DFT results

compound  symmetry  functional  effective mass of holes in the c direction [m_e]  m<sub>h</sub>* (∥ a) [m_e]  m<sub>h</sub>* (∥ b) [m_e]
LiRaYS<sub>3</sub>  Cmcm  r2SCAN  0.75  1.3  1.3